Computed values

Cs2VSb2 (Ibam); DFT-HSE06; computed band gap: 1.08 eV
BaSi3P2S4 (C2); DFT-HSE06; computed band gap: 3.04 eV
RbGaBr3 (Fm-3m); DFT-HSE06; computed band gap: 0.90 eV
Pb2CdF6 (Immm); DD-r2SCANH with spin-orbit coupling; computed band gap: 6.62 eV
Er5C2N2 (C2/m); DFT (LDA) (remark: 4f levels left out); computed band gap: 0.00 eV
CuHgReO4 (F-43m); DFT-HSE06; computed band gap: 3.22 eV
CsKAgSb (P21/m); DFT-HSE06; computed band gap: 1.52 eV
Cs2SnF6 (Fm-3m); DFT-r2SCAN; computed band gap: 6.78 eV
CaPtIn4 (Cmcm); DFT-PBE; computed band gap: 0.00 eV
VSe2I2 (C2/m); DFT-HSE06; computed band gap: 1.89 eV
ZrTiCl6 (C2); r2SCAN+rVV10; computed band gap: 0.60 eV
NiCoSe4 (P21/c); DFT-r2SCAN; computed band gap: 0.00 eV